Computed values

Crystal  Space group  Case  Functional  Remark  Result
Pt$_4$CuSn  C2/m  (010) slab, 9.4 Å thick layer  DFT (r2SCAN)  -  average nearest-neighbor distance ⟨d$_{NN}$⟩ 2.670 Å; slab thickness between the outermost nuclei 7.647 Å; closest atom–atom distance 2.633 Å
rubidium hexafluorohafnate  P-3m1  (11-20) slab, 12.2 Å thick layer  DFT (r2SCAN)  -  average nearest-neighbor distance ⟨d$_{NN}$⟩ 2.173 Å; slab thickness between the outermost nuclei 11.71 Å; closest atom–atom distance 1.950 Å
Ti2WCu  P4/mmm  (110) surface, 4.5 Å film  DFT (r2SCAN)  -  average nearest-neighbor distance ⟨d$_{NN}$⟩ 2.529 Å; slab thickness between the outermost nuclei 2.227 Å; closest atom–atom distance 2.520 Å
CrIr$_3$  P6$_3$/mmc  (0001) slab, 6.4 Å thick layer  DFT (r2SCAN)  doubtful  average nearest-neighbor distance ⟨d$_{NN}$⟩ 2.639 Å; slab thickness between the outermost nuclei 4.284 Å; closest atom–atom distance 2.631 Å
CoNiB  Fdd2  (010) surface, 4.6 Å film  DFT (PBEsol)  -  average nearest-neighbor distance ⟨d$_{NN}$⟩ 1.916 Å; slab thickness between the outermost nuclei 3.437 Å; closest atom–atom distance 1.896 Å
Mg$_2$HgZnS$_4$  I-42m  (100) slab, 11.3 Å thick layer  hybrid DFT (HSE06)  -  average nearest-neighbor distance ⟨d$_{NN}$⟩ 2.427 Å; slab thickness between the outermost nuclei 12.17 Å; closest atom–atom distance 2.120 Å
IrCo$_2$  P-6m2  (11-20) slab, 3.9 Å thick layer  DFT (PBEsol)  not the ground state  average nearest-neighbor distance ⟨d$_{NN}$⟩ 2.360 Å; slab thickness between the outermost nuclei 2.513 Å; closest atom–atom distance 2.280 Å
Zr$_3$TiAs$_4$  P3m1  (11-20) slab, 9.3 Å thick layer  DFT (r2SCAN)  -  average nearest-neighbor distance ⟨d$_{NN}$⟩ 2.578 Å; slab thickness between the outermost nuclei 8.072 Å; closest atom–atom distance 2.429 Å
Ti$_2$VFe  P4/mmm  (110) slab, 6.2 Å thick layer  DFT (PBEsol)  doubtful  average nearest-neighbor distance ⟨d$_{NN}$⟩ 2.476 Å; slab thickness between the outermost nuclei 4.223 Å; closest atom–atom distance 2.370 Å
vanadyl phosphate  P4/nmm  two-dimensional (2D) nanosheet, 1-layer  HSE06+D3  -  average nearest-neighbor distance ⟨d$_{NN}$⟩ 1.535 Å; distance between the outermost atomic planes 2.132 Å; lattice parameter a 6.144 Å
HfTa$_5$Mo$_4$  P4/mmm  (101) slab, 6.3 Å thick layer  DFT (r2SCAN)  -  average nearest-neighbor distance ⟨d$_{NN}$⟩ 2.635 Å; slab thickness between the outermost nuclei 5.577 Å; closest atom–atom distance 2.571 Å
Cr$_2$ZrS$_4$  C2/m  (001) slab, 10.8 Å thick layer  DFT (PBEsol)  -  average nearest-neighbor distance ⟨d$_{NN}$⟩ 2.384 Å; slab thickness between the outermost nuclei 8.694 Å; closest atom–atom distance 2.325 Å
MgZrRhIn  F-43m  (110) slab, 4.6 Å thick layer  DFT (r2SCAN)  -  average nearest-neighbor distance ⟨d$_{NN}$⟩ 2.769 Å; slab thickness between the outermost nuclei 4.356 Å; closest atom–atom distance 2.600 Å
ScBiS$_3$  P2$_1$/m  (100) slab, 12.2 Å thick layer  hybrid DFT (HSE06)  -  average nearest-neighbor distance ⟨d$_{NN}$⟩ 2.548 Å; slab thickness between the outermost nuclei 12.07 Å; closest atom–atom distance 2.374 Å
Ga4AlP4Sb  Cm  (010) surface, 7.9 Å film  hybrid DFT (HSE06)  -  average nearest-neighbor distance ⟨d$_{NN}$⟩ 2.366 Å; slab thickness between the outermost nuclei 6.977 Å; closest atom–atom distance 2.313 Å
Pt$_3$Cu  R-3m  (10-10) slab, 3.9 Å thick layer  DFT (PBEsol)  -  average nearest-neighbor distance ⟨d$_{NN}$⟩ 2.573 Å; slab thickness between the outermost nuclei 3.068 Å; closest atom–atom distance 2.473 Å